Calculated properties

| Compound | Symmetry | System | Functional | Phonon frequency below which 50% of the heat is carried for a grain size of 100 nm [cm⁻¹] | Phonon frequency below which 90% of the heat is carried for a grain size of 100 nm [cm⁻¹] |
|---|---|---|---|---|---|
| BeLi$_{2}$S$_{4}$Si | I-4, No. 82 | temp. 300 K | r²SCAN | 95 | 202 |
| AgCoF$_{6}$ | P-1, No. 2 | temp. 300 K | r2SCAN+U+rVV10 | 61 | 176 |
| Sr3Ta2O8 | C2/c | at 600 K | r²SCAN | 51 | 184 |
| NaSmTe$_{2}$ | R-3m, No. 166 | temp. 300 K | r2SCAN+rVV10 | 52 | 110 |
| Sr4TeS3 | R-3m | at 300 K | r2SCAN+rVV10 | 74 | 131 |
| Bi$_{2}$EuIO$_{4}$ | P4/mmm, No. 123 | temp. 600 K | r²SCAN | 73 | 317 |
| As$_{4}$Hf$_{3}$NiPd$_{3}$ | Pm, No. 6 | temp. 600 K | r²SCAN | 46 | 89 |
| CoGeO$_{6}$Ru | P-31c, No. 163 | temp. 300 K | r2SCAN+U | 100 | 219 |